Simulation summary

At the DFT-r2SCAN level, a sheet of VReTe4 shows an electron affinity of 4.2 eV. According to GFN1-xTB (tight binding), AlIn$_3$N$_4$ in Pm, #6 (+3% biaxial strain in the (001) plane) has a strain energy of 11.82 meV atom⁻¹ and a mean biaxial stress (tension positive) of 3.858 GPa. At the PBE0 level, Bi2ScAlO6 in P4/mmm (at 4 GPa) shows a calculated direct gap E$_g$,dir of 2.845 eV. According to GFN1-xTB (tight binding), GaIn$_3$P$_4$ in R3m, #160 (+2% uniaxial strain along [0001]) has a strain energy of 3.217 meV atom⁻¹ and a stress along the uniaxial loading direction (positive for tension) of 2.016 GPa.